Formula	Space group	Theory	Mean distance from Au to its 4 nearest neighbours [Å]
Ag3AuSn2S4Te2	P1	DFT-PBEsol	2.695